{"formula": "Hf2Ni8PZn", "sg": "Pmmm", "xc": "PBEsol", "magnetic moment [μB per atom]": 0.0}
{"formula": "Ti16WRu15", "sg": "Fm-3m", "xc": "r2SCAN", "magnetic moment [μB per atom]": 0.0}
{"formula": "BaBAsO5", "sg": "P3121", "xc": "r2SCAN", "magnetic moment [μB per atom]": 0.0}
{"formula": "Zn2TlSb2", "sg": "I4cm", "xc": "r2SCAN+rVV10", "magnetic moment [μB per atom]": 0.0}
{"formula": "BaSSbTh", "sg": "P4/nmm", "xc": "r2SCAN+rVV10", "magnetic moment [μB per atom]": 0.0}
{"formula": "N4Sc5", "sg": "R-3m", "xc": "r2SCAN+rVV10", "magnetic moment [μB per atom]": 0.0}
{"formula": "RhSe2", "sg": "Pnma", "xc": "r2SCAN", "magnetic moment [μB per atom]": 0.0}
{"formula": "O6Sb2W", "sg": "P21/c", "xc": "r2SCAN", "magnetic moment [μB per atom]": 0.0}
{"formula": "Al7GaLa7O24Pb", "sg": "P1", "xc": "HSEsol", "magnetic moment [μB per atom]": 0.0}
{"formula": "Mg4PoSe3", "sg": "R3m", "xc": "r2SCAN+rVV10", "magnetic moment [μB per atom]": 0.0}
{"formula": "AsBi3Se3", "sg": "P21/m", "xc": "HSEsol", "magnetic moment [μB per atom]": 0.0}
{"formula": "BaLaN3Si", "sg": "Cmce", "xc": "r2SCAN", "magnetic moment [μB per atom]": 0.0}
{"formula": "BaCs6K2O9Ti2", "sg": "P-1", "xc": "r2SCAN", "magnetic moment [μB per atom]": 0.0}
{"formula": "Ge2PbY", "sg": "Cmcm", "xc": "LDA", "magnetic moment [μB per atom]": 0.0}
{"formula": "LiSr2SbTe", "sg": "P63/mmc", "xc": "r2SCAN+rVV10", "magnetic moment [μB per atom]": 0.0}
{"formula": "In6Rh3Te", "sg": "Fmm2", "xc": "r2SCAN", "magnetic moment [μB per atom]": 0.0}
{"formula": "B5BeLa", "sg": "P4mm", "xc": "r2SCAN", "magnetic moment [μB per atom]": 0.0}
{"formula": "B4C4LiTh", "sg": "P4/mnc", "xc": "r2SCAN", "magnetic moment [μB per atom]": 0.0}
{"formula": "BiGa3Ge11Hf8Te", "sg": "Amm2", "xc": "r2SCAN", "magnetic moment [μB per atom]": 0.0}
{"formula": "BaIr3O6", "sg": "C2/m", "xc": "r2SCAN", "magnetic moment [μB per atom]": 0.1}
{"formula": "NaScSn", "sg": "P4/nmm", "xc": "r2SCAN", "magnetic moment [μB per atom]": 0.0}
{"formula": "Al18AsN17", "sg": "I-42d", "xc": "r2SCAN", "magnetic moment [μB per atom]": 0.0}
{"formula": "luzonite AsCu3S4", "xc": "r2SCAN", "magnetic moment [μB per atom]": 0.0}
{"formula": "Mg2O7V2", "sg": "P-1", "xc": "r2SCAN", "magnetic moment [μB per atom]": 0.0}